crystal, space group, case, theory, remark, largest spin moment on one atom [μB]
H2VO3, C2/c, -, rVV10, -, 0.762
Ti2Fe2RhPtAl2, P-4m2, "Ru substituting for Rh, 1 in 4", HSE06, -, 1.310
(001)-oriented Cs2IrOCl5 surface, Cmcm, t_film = 8.6 Å, r2SCAN, -, 0.809
(11-20)-oriented NaFeO6I surface, P312, t_film = 10.0 Å, vdW-DF2, -, 1.547
bixbyite Y2O3, -, "W_Y center (site 2 of 2), 1-in-16 replacement", vdW-DF-cx, "doubtful: differences from other cells or methods may come from unequal k-meshes, smearings or other settings", 2.091
Cs2UBr6, Fm-3m, -, PBEsol+U, -, 2.118
(100)-oriented SrCo2Ga2 surface, I4/mmm, t_film = 8.3 Å, PBEsol, -, 1.009
Rb3TiCl6, R-3, -, r2SCAN, -, 0.876
K4IrO4, C2/m, "F_O center, 1-in-16 replacement", r2SCAN+D3(BJ), -, 1.354
MnAlSi, I4mm, "(110) surface, 10.6 Å film", rVV10, -, 1.888
(110)-oriented CaCoTeO5 surface, C2/c, t_film = 10.1 Å, HSE06, -, 2.592
RaMnTeO6, P312, -, HLE16, -, 3.435
(110)-oriented MnFe3CoNi surface, P4mm, t_film = 5.2 Å, PBEsol, doubtful, 3.293
wolframite-type ScTaO4, -, "Re_Ta center, 1-in-4 replacement", HSE06, "doubtful: differences from other cells or methods may come from unequal k-meshes, smearings or other settings", 1.055
CsMnTe2, P-1, -, r2SCAN, -, 4.050
CeOBiS2, P4/nmm, -, HSE06, -, 0.803